At the r2SCAN+SOC level, HfSi3C4 (P3m1) (remark: doubtful: it includes the strain energy of another functional's geometry) shows a ΔE_f of -0.21 eV/atom.
According to PW91, GaH₂F (P4/mmm) has a ΔE_f of -0.74 eV/atom.
According to DFT (LDA), Ni₃PtGeSi₃ (Pm) (remark: doubtful: it includes the strain energy of another functional's geometry) has a ΔE_f of -0.56 eV/atom.
At the MACE-MPA-0 (machine-learned potential) level, AlNi₄Ce (Cmmm) shows a ΔE_f of -0.50 eV/atom.
According to PET-OMAD-S (machine-learned potential), Sr₂H₂ClBr (P4mm) has a ΔE_f of -1.56 eV/atom.
According to PET-OMat-S (machine-learned potential), CoW (Pmma) has a ΔE_f of 0.05 eV/atom.
According to DFT-PBE, MnFeNi6 (Fm-3m) (remark: doubtful: it includes the strain energy of another functional's geometry) has a ΔE_f of -0.10 eV/atom.
At the DFT-r2SCAN level, GeSc₂Se₂Te₂ (R3m) (remark: doubtful: it includes the strain energy of another functional's geometry) shows a ΔE_f of -1.23 eV/atom.
At the PET-MAD-S 1.6+D3(BJ) (machine-learned potential) level, ordered In₀.₅Al₀.₅N (Cm) shows a ΔE_f of -0.85 eV/atom.
At the revTPSS level, Mn₂Se₃ (R-3) (remark: doubtful: it includes the strain energy of another functional's geometry) shows a ΔE_f of -0.43 eV/atom.
At the DFT-PBEsol level, VTa (Cmmm) shows a ΔE_f of 0.09 eV/atom.
According to DFT-PBEsol, NbLiNa₂O₄ (P-6m2) (remark: doubtful: it includes the strain energy of another functional's geometry) has a ΔE_f of -1.85 eV/atom.
At the PET-OMat-S (machine-learned potential) level, an atomically thin sheet of Pd₅CoI₂ shows a ΔE_f of -0.07 eV/atom.
According to PET-OMat-S (machine-learned potential), FeVGe (P-62m) has a ΔE_f of -0.22 eV/atom.
At the DFT-PBEsol level, TiY₂LaO₆ (P3m1) shows a ΔE_f of -3.30 eV/atom.
According to LAK, Zn₄MnSe₅ (R3m) (remark: doubtful: it includes the strain energy of another functional's geometry) has a ΔE_f of -0.90 eV/atom.
According to vdW-DF-C09, SnSi₂CGe₂ (P3m1) has a ΔE_f of 0.28 eV/atom.
At the MACE-MPA-0 (machine-learned potential) level, Mo₂Nb (Fmmm) shows a ΔE_f of -0.08 eV/atom.
According to MACE-MPA-0 (machine-learned potential), TaTiO₄ (I-4m2) has a ΔE_f of -3.04 eV/atom.
According to DFT-PBEsol, Cd2Zn3Se3Te2 (R3m) has a ΔE_f of -0.49 eV/atom.
At the DFT-r2SCAN level, CuSnSi₂O₆ (C2/c) shows a ΔE_f of -2.19 eV/atom.
At the PET-OMat-S (machine-learned potential) level, Sn₄CSi₃ (Pmm2) shows a ΔE_f of 0.42 eV/atom.
According to r2SCAN+rVV10, GaAgCoSb (Pmn2₁) (remark: doubtful: it includes the strain energy of another functional's geometry) has a ΔE_f of 0.17 eV/atom.
At the DFT-PBE level, YBiH2O4 (Pm) (remark: doubtful: it includes the strain energy of another functional's geometry) shows a ΔE_f of -1.87 eV/atom.
At the rev-vdW-DF2 level, B₂NSb (P-6m2) shows a ΔE_f of 1.55 eV/atom.
At the DFT (LDA) level, Zr₂SrBaO₆ (R3m) shows a ΔE_f of -3.63 eV/atom.
At the DFT-PBE level, Rb3TaO8 (I-42m) (remark: doubtful: it includes the strain energy of another functional's geometry) shows a ΔE_f of -1.41 eV/atom.
At the DFT-PBEsol level, Ga₂YN₃ (P2₁/m) shows a ΔE_f of -0.67 eV/atom.
At the DFT (LDA) level, HfGe2SiO8 (C2/m) shows a ΔE_f of -2.66 eV/atom.
According to DFT-PBE, Cu₃NiIr₂ (P-3m1) has a ΔE_f of 0.05 eV/atom.
At the DFT-r2SCAN level, Mg3ZnS4 (Cmmm) shows a ΔE_f of -1.43 eV/atom.
According to DFT-PBE, SnAl₂Fe₆Si₃ (P3m1) has a ΔE_f of -0.26 eV/atom.